Within LDA, SnPbSTe (Cm) (remark: doubtful: it includes the strain energy of another functional's geometry) is found to have an energy relative to the R3m order of 1.086 meV/atom.